compound  space group  case  functional  result  experiment
B-Ta2O5(001)  C2/c, monoclinic  5.4 Å film  HSEsol  calculated bandgap 4.09 eV  Ta2O5 (phase not stated): band gap = 4.0 eV (n-type)
CrSBr  Pmmn, orthorhombic  -  LDA  volume 20.7 Å^3/atom  -
Ni3Sn2Sb2  C2/m, monoclinic  -  LDA  enthalpy of formation -0.24 eV atom⁻¹  -
AuInO2(10-10)  R-3m, rhombohedral  5.7 Å film  r2SCAN  γ_surf 1.44 J/m^2  -